DFT results

We ran HSE06 on a pair made of Si-site Ge and a C monovacancy in 4H-SiC (at the h site of Si and the k site of C, spin moment 0 μB in charge state +2 and 1 μB in charge state +1) and found that its generalised configuration coordinate offset ΔQ between the +2 and +1 charge states is 1.86 amu^½ Å and its largest atom displacement on changing charge state, +2/+1 is 0.18 Å.
We ran r2SCAN on In-site Zn in bixbyite In2O3 (In sublattice position coordinated by 6 O atoms, mean separation 2.19 Å, total spin magnetization 1 μB (charge state 0), 0 μB (charge state -1), metastable state of the 0 defect) (remark: the same atoms are lower as another defect) and found that its generalised configuration coordinate offset ΔQ between the 0 and -1 charge states is 1.32 amu^½ Å and its largest atom displacement on changing charge state, 0/-1 is 0.10 Å.
When a pair made of Si-site B and Si-site C in β-Si3N4 [P63/m] (total spin moment of 2 μB in the +1 charge state and 1 μB in the 0 charge state, with a metastable structure in the +1 charge state) is calculated with HSE06, the generalised configuration coordinate offset ΔQ between the +1 and 0 charge states is 1.27 amu^½ Å and the largest atom displacement on changing charge state, +1/0 is 0.16 Å.
When a pair made of substitutional Ge and interstitial F in Si (total spin moment of 1 μB in the 0 charge state and 0 μB in the -1 charge state, with a metastable structure in the 0 charge state) is calculated with HISS (remark: one charge is never the lowest (negative U); the pair isn't bound at some charges), the generalised configuration coordinate offset ΔQ between the 0 and -1 charge states is 1.86 amu^½ Å and the largest atom displacement on changing charge state, 0/-1 is 0.16 Å.
When a pair made of Hf-site W and an O monovacancy in baddeleyite-type HfO2 (on an O site with 3 Hf neighbours (mean bond length 2.08 Å), total moment 2 μB at q = +2 and 1 μB at q = +1, metastable geometry at q = +2 and +1) is calculated with HSE06, the generalised configuration coordinate offset ΔQ between the +2 and +1 charge states is 3.84 amu^½ Å and the largest atom displacement on changing charge state, +2/+1 is 0.17 Å.